Calculated properties

The (110) surface of BaSiF6 (space group Fm-3m) (15.1 Å film) was studied in DFT-LDA, where its CBM depth below vacuum equals 2.5 eV.
a (100)-oriented BaMgBiF surface (space group P4/nmm) (13.9 Å thick film) was studied in HSE06 hybrid DFT, where its CBM depth below vacuum equals 2.2 eV.
Indium on the lead site (In_Pb) in a sheet of PbZnSeTe (1 of 9 replaced) was studied in HISS (remark: doubtful), where its CBM depth below vacuum equals 5.2 eV.
a (11-20)-oriented BaZnSn surface (space group P6_3/mmc) (9.3 Å thick film) was studied in DFT (PBEsol), where its CBM depth below vacuum equals 3.1 eV.
Within PBEsol+U, the (010) surface of NbVO5 (space group P21/m) (3.7 Å film) is found to have a CBM depth below vacuum of 4.3 eV.
The (100) surface of InGaAl2P4 (space group I-42m) (5.6 Å film) was studied in DFT (PBEsol), where its CBM depth below vacuum equals 4.2 eV.
a (010)-oriented Mg2Cd3Se2Te3 surface (space group Cm) (8.9 Å thick film) was studied in r2SCAN meta-GGA, where its CBM depth below vacuum equals 3.6 eV.
The (11-20) surface of BaSrZn2Sn2 (space group P-3m1) (4.6 Å film) was studied in DFT (PBEsol), where its CBM depth below vacuum equals 3.0 eV.
a (11-20)-oriented GaB2P2Sb surface (space group P3m1) (3.6 Å thick film) was studied in r²SCAN+D4, where its CBM depth below vacuum equals 4.0 eV.
The (001) surface of MnO2 (space group Fd-3m) (6.0 Å film) was studied in r²SCAN+rVV10 (remark: not the ground state), where its CBM depth below vacuum equals 5.3 eV. Measurements on MnO2 (β, P42/mnm) find an electron affinity of 5.29 eV (pyrolytic, n-type, high vacuum after heat treatment).
a (010)-oriented magnesium germanium nitride surface (space group P2_1/c) (9.8 Å thick film) was studied in r²SCAN-L, where its CBM depth below vacuum equals 3.1 eV.
Within r²SCAN+D3(BJ), a neutral vacant bromine site (Va_Br) in a sheet of Cu2SnBr6 (periodic cell with 36 atoms) is found to have a CBM depth below vacuum of 5.6 eV.
Within r²SCAN+D3(BJ), a sheet of titanium(IV) sulfide (space group C2/m) (N = 3 layers) is found to have a CBM depth below vacuum of 5.9 eV.
Within r²SCAN+SOC, a (100)-oriented BaVAs2O8 surface (space group C2/m) (4.1 Å thick film) is found to have a CBM depth below vacuum of 6.5 eV.
A (010) film of CaO3 (about 9 Å thick) was studied in v2-sregTM, where its CBM depth below vacuum equals 2.3 eV.
Within HSE06 hybrid DFT, a (100)-oriented CuAsTe3 surface (space group Cmc2_1) (8.5 Å thick film) is found to have a CBM depth below vacuum of 4.2 eV.